## tetragonal K₂SnBi (P4/mmm)
r²SCAN+rVV10 results
cell volume per atom: 32.3 Å^3/atom

## CsBS2 (I4/mcm)
DD-r²SCANH with spin-orbit coupling results
calculated VBM–CBM gap: 6.05 eV

## cubic MoTc₂Ge (Fm3̄m), at: X
PBEsol, harmonic results
lowest Γ-point optical phonon frequency (PBEsol, negative if imaginary): 134 1/cm
highest zone-centre vibrational frequency in PBEsol neglecting LO–TO splitting: 244 1/cm
lowest phonon frequency at cell-doubling q-points (PBEsol, negative if imaginary): -41 1/cm
most negative imaginary-mode wavenumber calculated with the PBEsol functional (0 if none): -41 1/cm
upper edge of the PBEsol phonon spectrum: 266 1/cm
lowest phonon wavenumber at the high-symmetry point X (DFT-PBEsol, imaginary values written as negative): -41 1/cm

## monoclinic Li₂CrF₅ (C2/m)
r²SCAN+U results
cell volume per atom: 11.1 Å^3/atom

## Ca2PbCl6 (Pnnm)
PBEsol results
cell volume per atom: 28.8 Å^3/atom

## orthorhombic NaPd₃Si₂ (001) (Imma)
PBEsol results
γ_surf: 1.36 J/m2

## half-Heusler TiIrSb
r²SCAN results
density: 10.39 g cm⁻³
signed distance to the hull of all other phases (positive above): -228 meV atom⁻¹
E_coh: 5.70 eV per atom

## delafossite CuCoO₂, temperature: 300
Boltzmann equation in PET-MAD (on a structure that the potential relaxed and DFT didn't) results
average κ_L at 300 K (MLIP, BTE): 99.60 W m⁻¹ K⁻¹
highest principal lattice thermal conductivity at 300 K from the Peierls–Boltzmann equation with a machine-learned force field: 105.7 W m⁻¹ K⁻¹
κ_L along the lowest-κ direction at 300 K (MLIP, BTE): 96.6 W m⁻¹ K⁻¹
highest-to-lowest directional ratio of lattice thermal conductivity κ_l at 300 K obtained by solving the BTE with a machine learning potential (MLP): 1.09
average isotopically pure lattice thermal conductivity at 300 K (BTE, machine-learning potential): 102.2 W m⁻¹ K⁻¹
average phonon linewidth-to-frequency ratio at 300 K from the Boltzmann transport equation with a machine-learned interatomic potential: 2.4 %

## tetragonal K₂BeSiO₄ (I4̄)
r²SCAN results
electronic dielectric constant: 2.65
minimum optical vibrational frequency: 74 1/cm
highest zone-centre phonon wavenumber with the longitudinal-optical (LO) correction: 1039 1/cm
polar coupling factor 1/ε(∞) − 1/ε(0): 0.254

## alpha-ThSi2-type LaSi₂ (I4₁/amd)
r²SCAN results
r2SCAN resistivity of a square wire of width 8 nm at 300 K: 36.8 μΩ cm

## LuMnFe2Be2 (Cmmm)
r²SCAN results
maximum magnetic moment on an individual atom: 3.09 Bohr magnetons
saturation magnetic polarisation J_s: 1.01 T
magnitude of the spin polarisation of the Fermi-level density of states: 40 %
energetic preference for ferromagnetism over the lowest-lying alternative ordering: 52 meV per magnetic atom

## LuGeF7 (P21)
HSE06, on the structure from r²SCAN, of the electrons alone, at long wavelengths results
index of refraction calculated with HSE06: 1.468
birefringence Δn calculated with HSE06: 0.009

## trigonal Li₃PdPt₂ (P3̄m1)
r²SCAN results
cell volume per atom: 13.6 Å^3/atom

## cotunnite-type SnCl₂ (Pnma)
r²SCAN results
minimum vertical gap E_g,dir of the model's initial r²SCAN bands: 3.00 eV
experimental value: band gap = 3.9 eV

## AcOBr (P4/nmm)
G0W0@r²SCAN results
minimum direct gap from r²SCAN-based G₀W₀: 6.28 eV
minimum direct gap minus fundamental gap from G0W0 on top of r2SCAN: 0.00 eV

## hexagonal TaRhP₂ (P6₃/mmc), wavelength: 633, thickness: 10
r²SCAN, for the best-conducting or the mean polarisation results
lowest plasmon energy (best-conducting or mean polarization): 21.90 eV